{"compound": "monoclinic gallium(III) oxide", "system": "substitutional Ir on the Ga site (Ir_Ga), octahedral Ga site, neutral, 1e20 defects/cm³, 300 K, relaxation-time approximation", "method": "PBEsol (partly with r2SCAN force constants) + T-matrix and Boltzmann transport", "remark": "the same calculation in r2SCAN missed its lab check", "vibrational frequency below which modes carry 50% of the phonon heat flux [THz]": 2.1, "phonon mean free path at 50% cumulative thermal conductivity [nm]": 69}
{"compound": "wurtzite indium nitride", "system": "substitutional Si on the In site (Si_In), charge +1, no free-carrier scattering, 1e20 defects/cm³, 300 K, relaxation-time approximation", "method": "PBEsol (partly with r2SCAN force constants) + T-matrix and Boltzmann transport", "remark": "the same calculation in r2SCAN missed its lab check on dopants that give free carriers; the defect's scattering is probably a little low; the host's gap nearly or wholly closes in this functional", "vibrational frequency below which modes carry 50% of the phonon heat flux [THz]": 1.6, "phonon mean free path at 50% cumulative thermal conductivity [nm]": 390}
{"compound": "wurtzite zinc oxide", "space_group": "P6_3mc", "system": "substitutional Ba on the Zn site (Ba_Zn), neutral, 1e20 defects/cm³, 300 K, relaxation-time approximation", "method": "PBEsol (partly with r2SCAN force constants) + T-matrix and Boltzmann transport", "remark": "the same calculation in r2SCAN missed its lab check; may not be converged in the phonon mesh", "vibrational frequency below which modes carry 50% of the phonon heat flux [THz]": 2.6, "phonon mean free path at 50% cumulative thermal conductivity [nm]": 40}
{"compound": "zinc-blende ZnSe", "system": "substitutional Sb on the Se site (Sb_Se), charge -1, no free-carrier scattering, 1e20 defects/cm³, 300 K, relaxation-time approximation", "method": "HSE06 (partly with r2SCAN force constants) + T-matrix and Boltzmann transport", "remark": "the same calculation in r2SCAN missed its lab check on dopants that give free carriers; the defect's scattering is probably a little low; the change in the bonds probably reaches beyond the atoms calculated", "vibrational frequency below which modes carry 50% of the phonon heat flux [THz]": 1.4, "phonon mean free path at 50% cumulative thermal conductivity [nm]": 95}
{"compound": "cubic diamond (carbon)", "system": "Zn on a lattice site (Zn_C), neutral, 2 unpaired electrons, 1e20 defects/cm³, 300 K, relaxation-time approximation", "method": "r2SCAN + T-matrix and Boltzmann transport", "remark": "this method missed its lab check; leaves out scattering by the defect's spin or reorientation; rough, as its spin state depends on the k-points", "vibrational frequency below which modes carry 50% of the phonon heat flux [THz]": 16, "phonon mean free path at 50% cumulative thermal conductivity [nm]": 70}
{"compound": "ZnInGaO4", "space_group": "R3m", "system": "Na on In's site, ordered model, neutral, 1e20 defects/cm³, 300 K, relaxation-time approximation", "method": "PBEsol (partly with r2SCAN force constants) + T-matrix and Boltzmann transport", "remark": "the same calculation in r2SCAN missed its lab check; the real, disordered material conducts heat much less well", "vibrational frequency below which modes carry 50% of the phonon heat flux [THz]": 1.3, "phonon mean free path at 50% cumulative thermal conductivity [nm]": 200}
{"compound": "rutile tin dioxide", "space_group": "P4_2/mnm", "system": "Li interstitial (Li_i), charge +1, no free-carrier scattering, 1e20 defects/cm³, 300 K, relaxation-time approximation", "method": "HSE06 (partly with r2SCAN force constants) + T-matrix and Boltzmann transport", "remark": "the same calculation in r2SCAN missed its lab check on dopants that give free carriers; the defect's scattering is probably a little low", "vibrational frequency below which modes carry 50% of the phonon heat flux [THz]": 2.9, "phonon mean free path at 50% cumulative thermal conductivity [nm]": 84}
{"compound": "wurtzite gallium nitride", "space_group": "P6_3mc", "system": "B interstitial (B_i), charge +1, no free-carrier scattering, 1e20 defects/cm³, 300 K, relaxation-time approximation", "method": "PBEsol (partly with r2SCAN force constants) + T-matrix and Boltzmann transport", "remark": "the same calculation in r2SCAN missed its lab check on dopants that give free carriers; the defect's scattering is probably a little low", "vibrational frequency below which modes carry 50% of the phonon heat flux [THz]": 2.0, "phonon mean free path at 50% cumulative thermal conductivity [nm]": 740}